Calculated properties

The Te-Be pair (TeAs–BeGa) in CuAu-I ordered InGaAs2 [P-4m2] (mostly random alloy modeled as a (001) monolayer superlattice of In and Ga, 0 charge state, Cs point symmetry) was studied in HSE06 at r2SCAN's lattice, where its mean distance from Be to 3 As neighbours (for the defect's Be, 64-site cell, one k-point) equals 2.289 Å.